Simulation summary

Crystal & Symmetry & System & Functional & Remark & Result \\
\hline
boron nitride & F-43m, #216 & complex formed by a Si substitutional on B and a B monovacancy (SiB–VB), charge -1, spin 1/2, about Cs symmetry & r2SCAN on HSE06 geometries & - & spin population summed over all B atoms -0.03 electrons; spin population summed over all N atoms 1.02 electrons; spin population summed over all Si atoms 0.00 electrons \\
sinoite (disilicon dinitride oxide) & - & complex formed by a B substitutional on Si and a P substitutional on Si (BSi–PSi), charge -1, spin 1/2, about C1 symmetry & r2SCAN on HSE06 geometries & this charge is never the stable one & spin population summed over all B atoms 0.06 electrons; spin population summed over all N atoms 0.26 electrons; spin population summed over all O atoms 0.14 electrons; spin population summed over all P atoms 0.41 electrons; spin population summed over all Si atoms 0.12 electrons \\
carbon & Fd-3m, #227 & complex formed by substitutional B and substitutional Mg (BC–MgC), charge +1, spin 1, about C3v symmetry & HSE06 & - & spin population summed over all B atoms 0.00 electrons; spin population summed over all C atoms 1.89 electrons; spin population summed over all Mg atoms 0.12 electrons \\
low quartz (silica) & - & complex formed by a B substitutional on Si and an interstitial K atom (B_Si–K_i), charge +1, spin 1/2, about C1 symmetry & HSE06 & - & spin population summed over all B atoms 0.00 electrons; spin population summed over all K atoms 0.00 electrons; spin population summed over all O atoms 1.01 electrons; spin population summed over all Si atoms -0.01 electrons \\
wurtzite GaN & P63mc & B on Ga's site next to Cd on Ga's site, charge 0, spin 1/2, about C1 symmetry & HSE06 & - & spin population summed over all B atoms -0.01 electrons; spin population summed over all Cd atoms 0.04 electrons; spin population summed over all Ga atoms -0.01 electrons; spin population summed over all N atoms 0.98 electrons \\